DFT results

CaMn2P2 [P-3m1] | DFT-PBE | net moment 0.73 μB per atom
NiFe, (110) film, about 9 Å thick ({100} on the underlying cubic axes) | DFT-PBE | net moment 1.69 μB per atom